{"compound": "F6 Hg1 Pd1", "space_group": "R-3, No. 148", "method": "evGW0@r2SCAN", "computed energy band gap [eV]": 4.55}